Simulation summary

| compound | theory | result |
|---|---|---|
| 2D heterostructure arsenene/PtTe2 | r2SCAN+rVV10 | areal binding energy 12.9 meV/Å²; interface spacing 3.71 angstrom; interfacial dipole step ΔV -0.0399 eV |
| cubic spinel ZnAl2S4(111)/rhombohedral RbErO2(0001) stack | r2SCAN+rVV10 | interfacial work of separation 1.97 J/m²; shortest distance across the interface 1.80 angstrom; interface dipole barrier 4.89 eV |
| hexagonal WSe2(0001) on cubic GaN(111)A | r2SCAN+rVV10 with HSE06 band edges | VBO (film − the substrate) 0.634 eV; CBO (film − the substrate) -0.955 eV |
| Pnma PdSi(011) on Pnma PtSi(011) | r2SCAN+rVV10 | interfacial work of separation 2.94 J/m²; shortest distance across the interface 2.44 angstrom; Φ(film) − Φ(substrate) -0.152 eV |